r2SCAN meta-GGA gives Sr3Ca5 [P4mm] an average Bader volume per Sr atom of 37.5 Å^3 and an average Bader volume per Ca atom of 54.2 Å^3.
r2SCAN+rVV10 gives ReSbOF9 [P21/c] an average Bader volume per Re atom of 9.8 Å^3, an average Bader volume per Sb atom of 8.4 Å^3, an average Bader volume per O atom of 14.4 Å^3 and an average Bader volume per F atom of 14.0 Å^3.
r2SCAN+rVV10 predicts that C12H7Cl3 [P-1] has an average Bader volume per C atom of 10.2 Å^3, an average Bader volume per H atom of 6.4 Å^3 and an average Bader volume per Cl atom of 28.7 Å^3.
r2SCAN meta-GGA predicts that Ra2CaC6O6N6 [R-3] has an average Bader volume per Ra atom of 28.3 Å^3, an average Bader volume per Ca atom of 12.0 Å^3, an average Bader volume per C atom of 4.2 Å^3, an average Bader volume per O atom of 15.0 Å^3 and an average Bader volume per N atom of 14.2 Å^3.
r2SCAN meta-GGA gives CaNi6Zn6 [Immm] an average Bader volume per Ca atom of 12.2 Å^3, an average Bader volume per Ni atom of 13.1 Å^3 and an average Bader volume per Zn atom of 13.4 Å^3.
r2SCAN meta-GGA gives Cs2Sb2OF10 [P2/c] an average Bader volume per Cs atom of 35.9 Å^3, an average Bader volume per Sb atom of 8.3 Å^3, an average Bader volume per O atom of 15.6 Å^3 and an average Bader volume per F atom of 16.4 Å^3.
r2SCAN meta-GGA predicts that CsAuF6 [R-3] has an average Bader volume per Cs atom of 35.0 Å^3, an average Bader volume per Au atom of 11.3 Å^3 and an average Bader volume per F atom of 16.0 Å^3.
r2SCAN+rVV10 predicts that (NH4)2S2O8 [P2_1/c] has an average Bader volume per N atom of 14.1 Å^3, an average Bader volume per H atom of 2.5 Å^3, an average Bader volume per S atom of 3.9 Å^3 and an average Bader volume per O atom of 15.5 Å^3.
r2SCAN meta-GGA gives Sc6RhZn5 [Cmmm] an average Bader volume per Sc atom of 11.9 Å^3, an average Bader volume per Rh atom of 28.3 Å^3 and an average Bader volume per Zn atom of 23.6 Å^3.
r2SCAN meta-GGA gives Ca2Zn7Al [P-4m2] an average Bader volume per Ca atom of 14.5 Å^3, an average Bader volume per Zn atom of 20.3 Å^3 and an average Bader volume per Al atom of 15.0 Å^3.
r2SCAN meta-GGA gives Sc2OSe2 [Ibam] an average Bader volume per Sc atom of 10.2 Å^3, an average Bader volume per O atom of 13.2 Å^3 and an average Bader volume per Se atom of 28.7 Å^3.
r2SCAN meta-GGA gives Y6CoSn2 [Imm2] an average Bader volume per Y atom of 20.4 Å^3, an average Bader volume per Co atom of 37.7 Å^3 and an average Bader volume per Sn atom of 43.8 Å^3.